DFT results

We ran PET-OMat-S (machine-learned potential) on Fe2CoNi (Imm2) and found that its formation energy is 0.0 eV per atom.

When Hf3PtSi4 (Pm) is calculated with MACE-MPA-0 (machine-learned potential), the formation energy is -0.6 eV per atom.

We ran r²SCAN on LaTiO2Se (P4/mmm) and found that its formation energy is -2.6 eV per atom.

We ran GGA-PBEsol on ordered Hf0.25Zr0.75O2 (Pmmm) (remark: doubtful: it includes the strain energy of another functional's geometry) and found that its formation energy is -3.5 eV per atom.

When Sr2MnFeO6 (P4/mmm) is calculated with r²SCAN (remark: doubtful: it includes the strain energy of another functional's geometry), the formation energy is -2.4 eV per atom.

We ran WC on TaCrN2 (Imm2) (remark: doubtful: it includes the strain energy of another functional's geometry) and found that its formation energy is -1.2 eV per atom.

When ordered InAl0.5Ga0.5S3 (P-6m2) is calculated with GGA-PBEsol, the formation energy is -0.6 eV per atom.

When NaBiHfTiO6 (F-43m) is calculated with r²SCAN, the formation energy is -2.7 eV per atom.

When NaHg3 (Pm-3m) is calculated with PBEsol+D3(BJ), the formation energy is -0.2 eV per atom.

When Ta6VSiC4 (P-6m2) is calculated with PET-OMat-S (machine-learned potential), the formation energy is -0.5 eV per atom.

We ran DFT-LDA on ordered W0.5Mo0.5N (Pmm2) (remark: doubtful: it includes the strain energy of another functional's geometry) and found that its formation energy is -0.6 eV per atom.

We ran DFT-LDA on In2AlN3 (R3) (remark: doubtful: it includes the strain energy of another functional's geometry) and found that its formation energy is -0.8 eV per atom.

We ran GGA-PBEsol on Sn3Se2Te (P-3m1) and found that its formation energy is -0.4 eV per atom.

We ran GGA-PBE on CuGe2HfO5 (P3m1) (remark: doubtful: it includes the strain energy of another functional's geometry) and found that its formation energy is -1.5 eV per atom.

We ran GGA-PBEsol on Ba2SrZr3O9 (P4/mmm) and found that its formation energy is -3.4 eV per atom.

When ordered In0.25Sc0.25Al0.5N (Pm) is calculated with PET-OMat-S (machine-learned potential), the formation energy is -1.1 eV per atom.

We ran LAK on strontium zirconium oxide (SrZrO3) (R3m) and found that its formation energy is -3.6 eV per atom. As measured, SrZrO3 (Pnma) has a formation enthalpy of -422.6 kcal/mol, or -3.665 eV/atom (298 K).

We ran rSCAN on ordered Hf0.5Zr0.5Ni3 (P-6m2) (remark: doubtful: it includes the strain energy of another functional's geometry) and found that its formation energy is -0.5 eV per atom.

We ran r²SCAN on Mg3SeTe2 (Imm2) (remark: doubtful: it includes the strain energy of another functional's geometry) and found that its formation energy is -1.2 eV per atom.

When Cd4SSeTe2 (Pm) is calculated with DFT-LDA, the formation energy is -0.5 eV per atom.

We ran GGA-PBE on yttrium monoaluminate (YAlO3) (I4/mcm) (remark: doubtful: it includes the strain energy of another functional's geometry) and found that its formation energy is -3.2 eV per atom. Experiment gives YAlO3 (perovskite, Pnma) a formation enthalpy of -1813.4 kJ/mol (298 K).

We ran PET-OMAD-S (machine-learned potential) on AgPb2Sn2 (Ccc2) and found that its formation energy is 0.0 eV per atom.

When ordered HfS1.5Se0.5 (P3m1) is calculated with PET-OMAD-S+D3(BJ) (machine-learned potential), the formation energy is -1.6 eV per atom.

When ordered Ga0.5Al0.5As (Cm) (Cm atomic arrangement) is calculated with GGA-PBEsol (remark: doubtful: it includes the strain energy of another functional's geometry), the formation energy is -0.4 eV per atom.